First-principles data

compound & case & method & shortest bond from adsorbate N to surface Pt [Å] \\
\hline
N2H4 adsorbed on bare Pt(111) & coverage 0.94 per nm², intact & vdW-DF2 & 2.18 \\